DFT results

Boltzmann equation in r2SCAN run on Rb2AlB3O7 [P2_1/c, monoclinic], temperature: 300 finished: r2SCAN average phonon linewidth-to-frequency ratio at 300 K = 6.2 %, wave-like tunneling fraction of the lattice thermal conductivity at 300 K calculated with r2SCAN = 59 %